Computed values

At the DFT-PBE level, rock-salt AgCl in Fm-3m (+1% biaxial strain in the (001) plane) shows a hole effective mass m_h* harmonically averaged over directions of 0.728 m0, a ΔE vs. the undeformed cell of 0.396 meV/atom and an average in-plane normal stress (+ tensile, − compressive) of 0.332 GPa. According to GFN1-xTB (tight binding), ordered WSe1.5S0.5 in Cm (-1.5% biaxial strain in the (100) plane) has a hole effective mass m_h* harmonically averaged over directions of 0.802 m0, a ΔE vs. the undeformed cell of 5.590 meV/atom and an average in-plane normal stress (+ tensile, − compressive) of -3.359 GPa.